compound & case & functional & remark & result \\
\hline
interstitial hydrogen in amorphous tin zinc oxide (Sn:Zn = 1:2) & mean over sites & HSE06 + transition-state theory with r²SCAN prefactors & a learned potential made the glass; not checked against measurements; only 6 of 18 sites gave a value; in r2SCAN it would probably ionise first at some sites & log10 of the hop rate (s⁻¹) for the lowest-barrier jump of metal-bound H to form a hydroxyl, charge state -1, 100 °C 3.1; log10 of the hop rate (s⁻¹) for the lowest-barrier jump of metal-bound H to form a hydroxyl, charge state -1, 250 °C 6.0; log10 of the hop rate (s⁻¹) for the lowest-barrier jump of metal-bound H to form a hydroxyl, charge state -1, 400 °C 7.7 \\
gas-phase reaction MoCp2 + Si(OH)2(OSiH3)2 → MoH(OSi(OH)(OSiH3)2)Cp2 & second reactant: a molecular model of a geminal silanol; surface modeled: silica & transition-state theory with Eckart tunneling on ωB97M-V//ωB97X-D3(BJ) & not checked against measurements; needs a change of spin, so may be far slower; another path, which needs no crossing of spins, may set the rate & decadic logarithm of the infinite-pressure rate coefficient in cm³ s⁻¹ molecule⁻¹ for the singlet route at 100 °C -21.5; decadic logarithm of the infinite-pressure rate coefficient in cm³ s⁻¹ molecule⁻¹ for the singlet route at 200 °C -20.7; decadic logarithm of the infinite-pressure rate coefficient in cm³ s⁻¹ molecule⁻¹ for the singlet route at 300 °C -20.1; decadic logarithm of the infinite-pressure rate coefficient in cm³ s⁻¹ molecule⁻¹ for the singlet route at 400 °C -19.7 \\